First-principles data

1. CaTiGeO5 [C2/c], holes: r2SCAN+SOC 900 K Seebeck coefficient when doped to 1e+18 carriers per cubic centimeter 840 μV K⁻¹, 900 K Seebeck coefficient when doped to 1e+19 carriers per cubic centimeter 642 μV K⁻¹, 900 K Seebeck coefficient when doped to 1e+20 carriers per cubic centimeter 444 μV K⁻¹, 900 K Seebeck coefficient when doped to 1e+21 carriers per cubic centimeter 246 μV K⁻¹
2. LiBa4Sb3O12 [Im-3m, cubic]: DFT (r2SCAN) calculated bandgap energy 2.5 eV
3. K2PdP2 [Cmcm, orthorhombic], hole-type charge carriers: HSE06+SOC 300 K Seebeck coefficient when doped to 1e+18 carriers per cubic centimeter 668 μV K⁻¹, 300 K Seebeck coefficient when doped to 1e+19 carriers per cubic centimeter 470 μV K⁻¹, 300 K Seebeck coefficient when doped to 1e+20 carriers per cubic centimeter 278 μV K⁻¹, 300 K Seebeck coefficient when doped to 1e+21 carriers per cubic centimeter 98 μV K⁻¹
4. CuCd2InS4 [I-42m, tetragonal]: r2SCAN+SOC (remark: The undoped crystal's own electrons and holes change the coefficient by 10 μV/K or more up to 10¹⁸ per cm³ at 600 K and up to 10¹⁹ at 900 K, and the second set's often at heavier doping and lower temperature too. Those values, of which some even have their sign reversed, hang on the gap, and on giving electrons and holes the same relaxation time. r2SCAN usually makes a gap too narrow. HSE06 gives these bands a gap of 1.47 eV) intrinsic charge-carrier density (n_i, 600 K) 9.4e+16 per cm³, intrinsic charge-carrier density (n_i, 900 K) 1.4e+18 per cm³
5. YVO2(SeO3)2 [Aem2, orthorhombic], hole-type charge carriers: r2SCAN+SOC peak thermoelectric power factor per relaxation time at 300 K 5.9 ×10¹⁰ W/(m K² s), peak thermoelectric power factor per relaxation time at 600 K 11 ×10¹⁰ W/(m K² s), peak thermoelectric power factor per relaxation time at 900 K 16 ×10¹⁰ W/(m K² s)
6. BaP2 [P21/c, monoclinic], conduction-band electrons: r2SCAN+SOC (remark: The undoped crystal's own electrons and holes change the coefficient by 10 μV/K or more up to 10¹⁹ per cm³ at 900 K, and the second set's often at heavier doping and lower temperature too. Those values hang on the gap, and on giving electrons and holes the same relaxation time. r2SCAN usually makes a gap too narrow. HSE06 gives these bands a gap of 1.12 eV) peak thermoelectric power factor per relaxation time at 300 K 6.0 ×10¹⁰ W/(m K² s), peak thermoelectric power factor per relaxation time at 600 K 15 ×10¹⁰ W/(m K² s), peak thermoelectric power factor per relaxation time at 900 K 24 ×10¹⁰ W/(m K² s)
7. CaAgInF6 [P42nm]: DFT (r2SCAN) high-frequency dielectric constant 2.29, lattice contribution to the static dielectric constant 4.18, RI 1.51, double refraction 0.029, normal-incidence reflectance below the band gap 0.042, electronic polarizability 10.2 Å³ per formula unit
8. K2Au2P2Se6 [C2/m], electrons: r2SCAN+SOC 300 K Seebeck coefficient when doped to 1e+18 carriers per cubic centimeter -434 μV K⁻¹, 300 K Seebeck coefficient when doped to 1e+19 carriers per cubic centimeter -242 μV K⁻¹, 300 K Seebeck coefficient when doped to 1e+20 carriers per cubic centimeter -92 μV K⁻¹, 300 K Seebeck coefficient when doped to 1e+21 carriers per cubic centimeter -28 μV K⁻¹